Computed values

1st intermediate of Si-Ge cleavage by aq. NH2O⁻ (SiH2(OH)-GeH3, cluster model for SiGe), 3 further explicit waters, etchant at 1 mol/L, associative path; at this point: adduct
functional: ωB97M-V/SMD//B3LYP-D4
Wiberg bond index (WBI) for the Si-Ge bond to the departing group: 0.90
partial charge on the central Si from IAO population analysis: 0.94 e
IAO charge on the leaving Ge: 0.09 e